Simulation summary

When EuFe2Si2(101) (I4/mmm) (film thickness 10.9 Å) is calculated with HSE06 (remark: doubtful), the work function φ is 4.61 eV.
We ran r²SCAN on MgAu2Ga(10-10) (P6_3/mmc) (film thickness 11.4 Å) and found that its work function φ is 4.19 eV.
When ZrRuFeSn(110) (F-43m) (film thickness 11.1 Å) is calculated with PBEsol, the work function φ is 4.25 eV.
When La2Ag2O5(100) (C2/m) (film thickness 12.3 Å) is calculated with PBEsol (remark: doubtful), the work function φ is 4.77 eV.
We ran PBEsol+SOC on the (100) surface of TaRh (Pmma) (13.6 Å film) and found that its work function φ is 4.55 eV.
We ran r2SCAN+SOC on the (001) surface of Y3Cu4Si2 (C2/m) (23.0 Å film) (remark: doubtful: the cells may differ in a second way, such as a distortion that only some of them made, so their differences needn't come from the stated change) and found that its work function φ is 3.04 eV.
We ran HSE06 on Al replacing Ge (4-fold site) in a sheet of Ge2Te3 (dopant: Al, 3.57%) and found that its work function φ is 5.23 eV.
We ran r2SCAN+SOC on the (10-10) surface of Hf2Se (P63/mmc) (11.8 Å film) and found that its work function φ is 4.03 eV.
When Sr3Ca4Zn(110) (P4/mmm) (film thickness 11.0 Å) is calculated with LDA, the work function φ is 1.50 eV.
When the (010) surface of Sr2GeAsSb (P-1) (14.0 Å film) is calculated with rMS-RPBEl, the work function φ is 3.06 eV.
We ran HSE06 on Ti2ZnO(110) (Cmcm) (film thickness 8.7 Å) and found that its work function φ is 3.04 eV.
When FePt3Ga(010) (C2/c) (film thickness 7.2 Å) is calculated with PBEsol, the work function φ is 5.28 eV.
We ran r²SCAN on V3Cr3Ge2(10-10) (R32) (film thickness 7.5 Å) and found that its work function φ is 4.26 eV.
We ran MS1 on TaIr3(0001) (R-3m) (film thickness 4.5 Å) and found that its work function φ is 4.92 eV.
When the (11-20) surface of RuIr (P-6m2) (6.8 Å film) is calculated with rev-vdW-DF2, the work function φ is 4.86 eV.
When In6GaBi2(100) (C2/m) (film thickness 9.2 Å) is calculated with LDA, the work function φ is 4.19 eV.
When CaNbB4(11-20) (P6/mmm) (film thickness 6.2 Å) is calculated with LDA, the work function φ is 3.54 eV.
When the (11-20) surface of Sc2TeSe (P-6m2) (5.8 Å film) is calculated with r2SCAN+SOC, the work function φ is 3.23 eV.
We ran PBEsol on the (100) surface of Hf2CN (P4/nmm) (8.0 Å film) and found that its work function φ is 3.27 eV.
When the (11-20) surface of Hf2TaC2N (P3m1) (4.8 Å film) is calculated with r2SCAN+SOC, the work function φ is 3.69 eV.
When ScZr2Zn5(100) (I4/mmm) (film thickness 4.4 Å) is calculated with PBEsol, the work function φ is 4.04 eV.
When USbS(100) (P4/nmm) (film thickness 4.0 Å) is calculated with PBEsol, the work function φ is 4.21 eV.
When SrPdAl3(100) (I4mm) (film thickness 13.0 Å) is calculated with optB88-vdW, the work function φ is 3.96 eV.
When Ca2Rh6B(111) (Fm-3m) (film thickness 4.7 Å) is calculated with BEEF-vdW, the work function φ is 3.84 eV.